DFT results

| compound | space group | theory | density [g/cm³] | energy above competing phases [meV/atom] | cohesive energy [eV/atom] | measured |
|---|---|---|---|---|---|---|
| V2Ca3O8 | C2/m, no. 12 | r2SCAN+rVV10 | 3.53 | -10 | 6.15 | V2Ca3O8 (II, trigonal, R3c): density = 3.172 g/cm³ |
| AlGaCu2Se4 | I-4, no. 82 | r²SCAN | 5.17 | 1 | 3.71 | - |